Cs2P3 (No. 69) by r2SCAN+rVV10 -> electron band mass 0.64 m₀
AuBr2CsI2 (No. 14) by r2SCAN+rVV10 -> electron band mass 2.60 m₀
Ca2HoO6Sb (No. 146) by DFT (r2SCAN) -> electron band mass 0.48 m₀
GeNd2O5 (No. 14) by DFT (r2SCAN) -> electron band mass 0.48 m₀
AgBr2Cl6 (No. 15) by r2SCAN+rVV10 -> electron band mass 21.00 m₀
C5H11Cl2N3 (No. 4) by r2SCAN+rVV10 -> electron band mass 3.80 m₀
C18H18ClNO (No. 2) by r2SCAN+rVV10 -> electron band mass 5.30 m₀
CHAgO2 (Pccn) by r2SCAN+rVV10 -> electron band mass 2.00 m₀
As2Cu2MnO8 (No. 2) by r2SCAN+U -> electron band mass 5.30 m₀
AgAsBa2 (No. 166) by r2SCAN+rVV10 -> electron band mass 0.37 m₀
Tl2HgAuCl6 (C2/m) by r2SCAN+rVV10 -> electron band mass 5.30 m₀
InRbS2 (No. 15) by r2SCAN+rVV10 -> electron band mass 0.31 m₀
ErPS4 (No. 142) by DFT (r2SCAN) -> electron band mass 1.60 m₀
CaBi4Si3O13 (P63) by DFT (r2SCAN) -> electron band mass 2.40 m₀
Rb3SmY2Se6 (C2/m) by r2SCAN+rVV10 -> electron band mass 0.53 m₀
NbF5 (Pmc21) by r2SCAN+rVV10 -> electron band mass 5.80 m₀
ordered LiI0.75Br0.25 (No. 31) by r2SCAN+rVV10 -> electron band mass 0.38 m₀
AgF5Fr (No. 71) by DFT (r2SCAN) -> electron band mass 0.15 m₀
AgCl6InRb2 double perovskite by r2SCAN+rVV10 -> electron band mass 0.30 m₀
C6H4O2NBr (No. 2) by r2SCAN+rVV10 -> electron band mass 3.60 m₀
C5H9DyN2O8 (No. 20) by r2SCAN+rVV10 -> electron band mass 6.50 m₀
Li3LuP2 (No. 164) by DFT (r2SCAN) -> electron band mass 0.35 m₀
Dy2HoLi3Se6 (No. 12) by DFT (r2SCAN) -> electron band mass 0.44 m₀
BF2GaO3Ra (No. 176) by DFT (r2SCAN) -> electron band mass 0.45 m₀
CrMgO10Si4 (No. 130) by r2SCAN+U -> electron band mass 0.64 m₀
CdMg2O6Pu (No. 146) by DFT (r2SCAN) -> electron band mass 19.00 m₀
Ba3F3N (No. 11) by DFT (r2SCAN) -> electron band mass 0.71 m₀
Ac3O4I (P4/mmm) by DFT (r2SCAN) -> electron band mass 0.39 m₀
C12H12CdCl2N2 (C2/c) by r2SCAN+rVV10 -> electron band mass 8.30 m₀
Bi2Cs2Hf (No. 72) by r2SCAN+rVV10 -> electron band mass 2.30 m₀
C20H15AuN2Sn (C2/c) by r2SCAN+rVV10 -> electron band mass 5.50 m₀
Fe2O4Y (No. 12) by hybrid DFT (HSE06) -> electron band mass 3.90 m₀